Calculated properties

r2SCAN+rVV10 gives C12H19Cl3O2 (P21) a mean Bader basin volume (C) of 7.6 Å³, a mean Bader basin volume (H) of 6.8 Å³, a mean Bader basin volume (O) of 15.0 Å³ and a mean Bader basin volume (Cl) of 28.8 Å³. r2SCAN predicts that InPd₁₂Sb₃ (P4/mmm) has a mean Bader basin volume (Pd) of 16.0 Å³, a mean Bader basin volume (In) of 14.9 Å³ and a mean Bader basin volume (Sb) of 17.1 Å³. r2SCAN predicts that Zn₃Cu₈Sr₃ (Immm) has a mean Bader basin volume (Sr) of 20.1 Å³, a mean Bader basin volume (Cu) of 18.3 Å³ and a mean Bader basin volume (Zn) of 18.3 Å³. r2SCAN predicts that AuLa₅ (Cm) has a mean Bader basin volume (La) of 34.7 Å³ and a mean Bader basin volume (Au) of 34.4 Å³.